Crystal & Space group & System & Functional & Remark & Result \\
\hline
titanium diboride (TiB2) & P6/mmm, #191 & migration of the cadmium interstitial & r²SCAN & not checked against measurements & Em in the (001) plane 2.59 eV; Em (3D) 3.13 eV; ΔE (true interstitial − most stable form, on a host atom's site) 2.35 eV; interstitial migration energy Em along a path that never takes a substitutional site 0.24 eV \\
ordered Hf0.5Zr0.5O2 & Pc, #7 & complex formed by an aluminum dopant on a zirconium site and a nitrogen dopant on an oxygen site, polar orthorhombic phase, Hf and Zr in alternate (001) planes, charge -1, spin 1/2, on the O site with 1 Hf and 2 Zr at a mean 2.11 Å, about C1 symmetry, nucleus: O with 2 Zr at 2.02 to 2.20 Å and 1 Hf at 2.12 Å, 2.7 Å from the atom with the most spin & r2SCAN on HSE06 geometries & in a test radical the isotropic part was over 25% off the all-electron value & isotropic ¹⁷O hyperfine constant A_iso -15.9 MHz; anisotropic ¹⁷O hyperfine coupling constant b (A∥ = a + 2b) -7.86 MHz \\